{"formula": "amorphous-like RuO₂ layer on Ru(0001) with 3.8 surface OH per nm² (modelling Ru's native oxide)", "case": "reaction O-H* + MoF6 → O-MoF5* + HF, 1.57 nm² periodic slab model", "xc": "r2SCAN+rVV10", "remark": "this method missed its lab check on barriers; a higher saddle may lie on the way; a structure isn't fully relaxed; one patch of a glass that a learned potential made; the reference surface relaxed to a lower form", "activation energy E_a referenced to the adsorbed state [eV]": 0.50, "ΔE_TS (vs. separated reactants) [eV]": -1.09}
{"formula": "pristine TiN(100)", "case": "O atom (in C8H10O2Ru; bonded to C, and to Ti of the surface; O-C 1.20 Å, O-surface Ti 2.22 Å) of the adsorbed product of the step Ru(dmbd)(CO)3 → Ru(dmbd)(CO)2* + CO* (dmbd = 2,3-dimethylbutadiene), surface coverage 0.86 nm⁻²", "xc": "RPBE ΔSCF on r2SCAN+rVV10 geometries", "remark": "not checked against measurements; the product may have lower forms", "O 1s binding energy plus the adsorbate-free surface's work function, minus the 1s binding energy of O bonded to C in gas-phase Ru(dmbd)(CO)₃ [eV]": -4.12}
{"formula": "amorphous SiO₂ with 4.1 OH per 100 Å² of surface", "case": "reaction [C2H3O2]* + TiCl4 → Cl* + [C2H3O2]TiCl3 at a full inhibitor layer of acetic acid (bound by AcOH + OH* → C2H3O2* + H2O; 3.4 per nm²), less one molecule per cell,, 1.45 nm² periodic slab model", "xc": "HSE06-D3(BJ)//r2SCAN+rVV10", "remark": "not checked against measurements; an unconfirmed saddle; one patch of a glass that a learned potential made; the slab has a lower form", "ΔE_TS (vs. separated reactants) [eV]": 0.64, "activation energy E_a referenced to the adsorbed state [eV]": 1.47}
{"formula": "transition state of the gas-phase ligand exchange BCl3 + Al(N(CH3)2)3 → BCl2N(CH3)2 + Al(N(CH3)2)2Cl", "case": "singlet pathway, elementary step 2 of 2", "xc": "ωB97X-D3(BJ)", "Al-Cl bond distance (bond that forms during the reaction) [Å]": 2.21, "Mayer bond order of the new Al–Cl bond made by the reaction": 0.81}